Computed values

When La₃In₂Ge in P3̄m1 is calculated with r²SCAN, the N(E) within ~0.2 eV of EF is 0.465 states/eV per atom.